Calculated properties

LDA (VWN) predicts that MnS2 in R-3m has a density of states within about 0.2 eV of the Fermi energy of 0.462 states/eV per atom, a ⟨v_F⟩ of 1.969 10⁵ m/s, a spin polarisation in the vicinity of the Fermi level of -11.86 % and a maximum spin magnetic moment on a single atom of 2.763 μ_B. In experiments on MnS2 (Pa-3), the ordered moment is 5 μB (for Mn, 4.2 K).
DFT-PBEsol predicts that ZnCdMgTeSe2 in C2 (remark: doubtful) has a total (electronic + ionic) dielectric constant of 10.
DFT-r2SCAN gives Cu4AgLi5 in Cmmm (-2.25% uniaxial strain along [100]) a unit-cell parameter a of 3.654 Å, a lattice constant b of 19.80 Å, a lattice parameter c of 3.757 Å, a theoretical density of 4.849 g cm⁻³, an average nearest-neighbor distance of 2.558 Å and a minimum distance from Cu to its nearest neighbors of 2.466 Å.
PET-OMAD-S (machine-learned potential) predicts that Ga6N4PAs in P3m1 (remark: without LO-TO splitting) has a highest Γ-point phonon frequency of 652 1/cm.
PBE0 gives In2CuAgTe4 in I-4 a lowest Γ-point phonon frequency excluding acoustic modes (imaginary reported as negative) of 41.63 1/cm.
MACE-MPA-0 (machine-learned potential) gives ordered Hg0.2Zn0.8S0.2Se0.8 in R3m (+0.5% biaxial strain in the (10-10) plane) a lowest Γ-point phonon frequency excluding acoustic modes (imaginary reported as negative) of 23.29 1/cm.
mBEEF gives B5N3PAs in Imm2 (+3% biaxial strain in the (100) plane) a cell volume per atom of 9 Å³/atom.
rMGGAC predicts that In2AgAsS2 in I-4m2 has a m_e* of 0.14 m₀.
DFT-r2SCAN predicts that europium disilicide (EuSi2) in P6/mmm (remark: not the ground state; doubtful: differences from other cells or methods may come from unequal k-meshes, smearings or other settings) has a lowest Γ-point phonon frequency excluding acoustic modes (imaginary reported as negative) of 35.76 1/cm.
MACE-MPA-0 (machine-learned potential) predicts that Co2EuGe2 in I4/mmm has a lowest Γ-point phonon frequency excluding acoustic modes (imaginary reported as negative) of 108.5 1/cm.
DFT-PBEsol gives Zn2MgTe3 in Imm2 a cell volume per atom of 30 Å³/atom.
DFT-PBEsol gives ordered Zn0.5Cd0.5AlGaO4 in C2/m an E_form of -2.0 eV per atom.
HISS gives SnZn5Si in P4/mmm a computed bandgap energy of 0.0 eV.
DFT-HSE06 gives Ba2LaRuO6 in P-1 (at 8 GPa) (remark: not the ground state) a total magnetic moment per atom of 0.3 μ_B/atom.
PET-OMat-S (machine-learned potential) predicts that NiPtRuW in I-4m2 has a Voigt–Reuss–Hill shear modulus of 125.5 GPa, a polycrystalline Young's modulus (Hill) of 326.7 GPa, an elastic stiffness constant C11 of 375.8 GPa, an elastic stiffness constant C12 of 216.2 GPa, an elastic stiffness constant C13 of 217.2 GPa and an elastic stiffness constant C33 of 425.4 GPa.
BLYP predicts that PtFeSi2 in P4/mmm has a total magnetic moment per atom of 0.4 μ_B/atom.
TPSS gives Ba4TeO3 in Pm-3m (remark: doubtful: it includes the strain energy of another functional's geometry) an E_form of -1.9 eV per atom.
Hartree-Fock predicts that ordered TiPtGe0.5Si0.5 in P-4m2 (+2.4% biaxial strain in the (001) plane) has a computed bandgap energy of 5.6 eV.
DFT-r2SCAN gives CuKTe in Cmcm a theoretical density of 3.062 g cm⁻³, an average nearest-neighbor distance of 2.782 Å, a unit-cell parameter a of 6.919 Å, a lattice constant b of 13.39 Å, a lattice parameter c of 5.390 Å and a mean bond length between the Te site and its 2 nearest neighbours of 2.443 Å.
DFT (LDA) gives Al5Ti in R-3c a cell volume per atom of 16 Å³/atom.
DFT-r2SCAN predicts that kesterite-type copper zinc germanium sulfide (+3% biaxial strain in the (110) plane) has a ΔE vs. the undeformed cell of 15.80 meV per atom and a mean in-plane normal stress in the tension-positive convention of 4.420 GPa.
DFT-HSE06 gives manganese(II) oxide (MnO) in Cmc21 (-3% biaxial strain in the (001) plane) a longest Mn–X distance (X = first-shell neighbor) of 2.033 Å and an out-of-plane strain normal to (001) of 3.163 %.
DFT-HSE06 gives tetragonal scheelite bismuth vanadate in I41/a a computed bandgap energy of 3.3 eV.
DFT-PBEsol predicts that Ba2Zn2SiPb in P-6m2 (+0.75% shear strain between [1-100] and [11-20]) has a computed bandgap energy of 0.0 eV.